Simulation summary

According to r2SCAN, a complex of a N vacancy defect and B replacing Al in wurtzite AlN in P63mc, no. 186 (net charge -1 e) (remark: such values missed their lab check, which had only other elements) has an initial-state Al 2p binding-energy shift from the perfect crystal (one atom 3.6 Å from the defect's centre, the higher in value of 2 sorts there) of -0.89 eV, an initial-state Al 2p binding-energy shift from the perfect crystal (one atom 3.9 Å from the defect's centre) of -0.28 eV and an initial-state Al 2p binding-energy shift from the perfect crystal (one atom 4.2 Å from the defect's centre) of -0.91 eV.
According to r2SCAN, a complex of an O vacancy defect and Mg replacing Al in alpha-Al2O3 (net charge -1 e) (remark: such values missed their lab check, which had only other elements) has an initial-state Al 2p binding-energy shift from the perfect crystal (one atom 2.2 Å from the defect's centre) of -0.44 eV, an initial-state Al 2p binding-energy shift from the perfect crystal (one atom 2.3 Å from the defect's centre) of -0.51 eV, an initial-state Al 2p binding-energy shift from the perfect crystal (one atom 2.6 Å from the defect's centre) of -0.47 eV, an initial-state Al 2p binding-energy shift from the perfect crystal (one atom 3.1 Å from the defect's centre) of -0.50 eV and an initial-state Al 2p binding-energy shift from the perfect crystal (one atom 3.2 Å from the defect's centre) of -0.58 eV.
According to r2SCAN, a vacancy of La next to interstitial H in rhombohedral LaAlO3 in R-3c (charge -2) (remark: such values missed their lab check, which had only other elements) has an initial-state Al 2p binding-energy shift from the perfect crystal (mean over 2 atoms 2.8 Å from the defect's centre) of -0.03 eV, an initial-state La 3d binding-energy shift from the perfect crystal (one atom 3.3 Å from the defect's centre) of -0.22 eV and an initial-state Al 2p binding-energy shift from the perfect crystal (one atom 3.8 Å from the defect's centre) of -0.24 eV.